DFT results

VAlF5 (Immm), (001) slab, 11.3 Å thin film
functional: PBEsol
net spin moment: 0.43 μB/atom

Sr2Ag2ZrSe2S3 (C2/m)
functional: r2SCAN
harmonic mean of the directional hole effective masses: 0.443 mₑ
mixing energy relative to Sr2Ag2ZrS5 and Sr2Ag2ZrSe5 in the C2/m structure: 10.07 meV atom⁻¹

ordered Y2NiSi1.5Ge0.5 (Cm)
functional: HSE06
remark: doubtful: it includes the strain energy of another functional's geometry
ΔHf: -0.90 eV/atom

Zr4GaPN2 (P-6m2), (11-20) slab, 6.6 Å thin film
functional: PBEsol
calculated E_gap: 0.00 eV

In2VO5 (Cmcm), (001) slab, 5.1 Å thin film
functional: r2SCAN+D3(BJ)-ATM
net spin moment: 0.10 μB/atom

Cs4NiAs2 (R-3m), neutral missing Cs atom (4-fold site), 28-atom supercell, referenced to the pure elements
functional: PBEsol
E_form: 1.45 eV

K2H6CoP2O8 (C2/m), neutral missing H atom (next to 1 P), 38 atoms per supercell
functional: r2SCAN
mean outward relaxation of the nearest neighbours around the defect: -0.010 Å
maximum change in position of a host atom: 0.065 Å

ordered Mg0.5Cd0.5Se0.5Te0.5 (R3m), Hg dopant on a Cd site, 1 of 16 replaced
functional: r2SCAN+rVV10
calculated largest energy gap near the Fermi level: 1.417 eV
calculated electronic gap between occupied and empty levels: 1.417 eV